Calculated properties

PbSnSe2 (11-20) in R-3m, #166 (8.5 Å film) was studied in revTPSS (remark: doubtful: it includes the strain energy of another functional's geometry), where its surface energy equals 0.28 J/m2.
Within PET-MAD-S 1.6 (machine-learned potential), the (11-20) surface of InGaSbAs in P3m1 (6.4 Å film) is found to have a surface energy of 0.41 J/m2.